| compound | space group | case | theory | calculated minimum direct band gap [eV] |
|---|---|---|---|---|
| Cd2Rb2S4Sr | C2/m | (001) biaxial strain, ε = -1% | GGA-PBEsol | 1.740 |
| Ga2Al4P3Bi3 | P-4m2 | - | HSE | 0.559 |